With DFT (PBE), we obtain for ordered PbS0.5Se0.5 (P4/mmm) an enthalpy of formation of -0.55 eV atom⁻¹.
Calculations on WNb3S8 (P-6m2) with r2SCAN meta-GGA (remark: doubtful) yield an average DOS within approximately ±0.4 eV of the Fermi level of 0.499 states/eV per atom.